Simulation summary

PBEsol ΔSCF on r2SCAN+rVV10 geometries gives a surface Ta atom (bonded to 5 N, and to F and Mo of the adsorbate; 0.2 Å below the adsorbate-free surface's top heavy atom) beside reacted MoF6 (split into F5Mo (on N and Ta) and F (on Ta)) on distorted, bare (100) slab of cubic TaN (adsorbed at an areal density of 0.65/nm²) (remark: its lab check passed, but had no case like this; the thin slab distorts; the surface is metastable, as it has a lower form; the slab is probably too thin, so it may be 0.4 eV off; its calibration, in a metal, may not carry over; other products may be lower) a Ta 4f7/2 BE (vs. E_F, one-point calibration to experiment) of 24.12 eV.